Crystal  Space group  System  Method  Average DOS within approximately ±0.2 eV of the Fermi level [states/eV per atom]  Average electron speed at the Fermi level [10⁵ m/s]
GaAlNBi  P3m1  lattice fixed to that of GaAlNSb  OFR2  0.400  5.197